Computed values

## HCl on an otherwise clean Al(111) surface, molecularly adsorbed at 0.91 per nm²
r²SCAN+rVV10 results
remark: at best metastable, as a reacted form is lower in r2SCAN+rVV10
shortest nonbonded distance from H of the adsorbed species to Al of the substrate surface: 2.92 Å
largest Δr(Cl–H) upon adsorption: 0.021 Å